| compound | functional | remark | insulator density [g/cm^3] | relative permittivity of the insulating film at optical frequencies |
|---|---|---|---|---|
| indium arsenide with a Si0.9B0.1O1.95 overlayer | r²SCAN | a learned potential made the glass; this method failed its lab check | 2.232 | 2.149 |
| gallium nitride with an AlPrO3 overlayer | r²SCAN | a learned potential made the glass | 4.974 | 3.453 |
| amorphous Mg1O0.86N0.1 on Si | r²SCAN | a learned potential made the glass; this method failed its lab check | 2.930 | 3.139 |
| gallium nitride with a calcium metasilicate overlayer | r²SCAN | a learned potential made the glass | 2.652 | 2.563 |